compound	space group	theory	average bond length from Lu to its 8 closest atoms [Å]
M'-LuTaO$_{4}$	-	PBEsol	2.299
LaLuZr$_{2}$O$_{7}$	Imma, #74	PBEsol	2.434